ScInN2 (P-3m1) by WC → mean electron effective mass 0.39 m_e
LiSbZr2O6 (P4/mmm) by mBJ → mean electron effective mass 0.66 m_e
NaInTe2 (I4/mcm) by DFT-PBE → mean electron effective mass 0.22 m_e
HfSiC2 (R3m) by DFT-PBE (remark: doubtful) → mean electron effective mass 0.63 m_e
LaBiAl2O6 (P-3m1) by DFT-PBE → mean electron effective mass 0.47 m_e
GeZrO4 (P-4m2) by WC → mean electron effective mass 0.26 m_e
γ-yttrium disilicate, -2.25% biaxial strain in the (001) plane by DFT-PBEsol → mean electron effective mass 0.52 m_e
Ga3PAs2 (Imm2) by DFT-PBE → mean electron effective mass 0.04 m_e